Calculated properties

According to DFT-r2SCAN, NbLaBa2O6 in C2/m, monoclinic has a shear modulus of 44 GPa and a Young's modulus of 119 GPa. At the DFT-r2SCAN level, Sc2PtSi3 in Fmmm shows a shear modulus of 65 GPa and a Young's modulus of 166 GPa.